DFT results

a-InGaZnO₄, In atom (bonded to 5 O; 2.78 Å from the defect) at an O vacancy (charge +2; the missing O was bonded to 2 In, 1 Ga and 1 Zn; nearest metals Ga at 2.1 Å, In at 2.4 Å, Zn at 2.6 Å, In at 2.8 Å and Zn at 3.2 Å) / HSE06 on r2SCAN geometries (remark: such values missed their lab check, which had only other elements; a learned potential made the glass; includes a lasting rearrangement of the glass) / quadrupole coupling C_Q of ¹¹⁵In: 383 MHz
gaseous AlCl3(thf), name: trichloro(tetrahydrofuran)aluminium / ωB97M-V//ωB97X-D3(BJ) / Cl 3p share of the orbital emptied by vertical ionization: 100 % / root-mean-square radius of the orbital emptied by vertical ionization: 2.3 Å
amorphous TiO2 with 4.1 OH per nm², reaction O-H* + HfCp(OMe)3 → O-Hf(OMe)3* + CpH (HfCp(OMe)3 = (cyclopentadienyl)trimethoxohafnium), 1.46 nm² cell / r2SCAN+rVV10 (remark: one patch of a glass that a learned potential made) / Bader charge of the reacting O atom at the transition state: -1.19 e / Bader charge of the reacting H atom at the transition state: 0.42 e / Bader charge of the reacting Hf atom at the transition state: 2.66 e
Ti interstitial in a-Ta₃₆Si₁₄N₅₀, initial guess: largest voids, structure relaxed, mean across sites / DFT (r2SCAN) (remark: a learned potential made the glass) / Bader charge of Ti (at the easiest hop's saddle): 1.69 e / Bader volume of Ti (at the easiest hop's saddle): 9.8 Å³ / magnetic moment of Ti (at the easiest hop's saddle): 0.2 μB / distance from Ti to its nearest atom (at the easiest hop's saddle): 1.92 Å
clean Si(001)-(2×1) surface with a nearby Ga atom in the nearest equivalent top site without a bond to the reaction site, reaction SiH4(g) → SiH3* + H* (dissociative adsorption) at the two atoms of one dimer (bare Si and bare Si), 2.36 nm² simulation cell / r2SCAN+rVV10 (remark: not checked against measurements) / adsorption energy before reaction (negative if bound): -0.44 eV / reaction energy (from the separated reactants to the product): -2.28 eV
sapphire (aluminum(III) oxide), oxygen vacancy, overall spin moment 0 μB when the defect charge is 0, 1 μB when it is -1 / hybrid DFT (HSE06) (remark: one charge is never the lowest (negative U); such values missed their lab check) / relaxation energy (charge 0, from the geometry of charge -1): 1.87 eV / Huang Rhys factor (charge 0, from the geometry of charge -1): 42 / effective phonon energy (charge 0, along the 0/-1 configuration coordinate): 39 meV / effective phonon energy (charge -1, along the 0/-1 configuration coordinate): 36 meV / emission width at 0 K (hole capture at charge -1): 0.72 eV
the reaction Ru(dmpd)* → Ru(CH3C(CH)CHC(CH2)CH3)* + H* on Ru(0001), dmpd: 2,4-dimethylpentadienyl / harmonic transition-state theory on optB88-vdW//rev-vdW-DF2 (remark: the same calculation in rev-vdW-DF2 missed its lab check on barriers) / log10 of the forward rate constant in s⁻¹ (200 °C): 9.3 / log10 of the forward rate constant in s⁻¹ (300 °C): 10.0 / log10 of the forward rate constant in s⁻¹ (400 °C): 10.5 / log10 of the backward rate constant in s⁻¹ (300 °C, per site at unit coverages): 6.3
Cl substituting for Ti at the coincidence interface of C54 TiSi2(001) with Ru(0001), substituting on the most compressed Ti site, one solute atom per 0.79 nm², matched at 1:3 surface cells, rotated by 29.9°, Ru strained by 2% and 1.4%, with a the shortest axis and c the longest / DFT (r2SCAN) (remark: not checked against measurements; an idealized interface, with no sites tried inside the Ru) / segregation energy from a substitutional site in bulk TiSi2 (negative if bound): -1.05 eV